DFT results

## bare Cu(111), surface Cu atom (bonded to 9 Cu, and to Cl of the adsorbate; level with the adsorbate-free surface's top heavy atom; one of 9 alike) beside reacted AsCl3 (split into As (on Cu) and 3 × Cl (on Cu)), coverage 1.14 per nm²
r²SCAN on r²SCAN+rVV10 geometries results
remark: other products may be lower
ground-state q_Bader(Cu): 0.14 e
Bader atomic charge q(Cu) in the core-hole final state, hole charge counted: 0.64 e
difference between the highest and lowest initial-state Cu 2p3/2 shifts of like atoms: 0.17 eV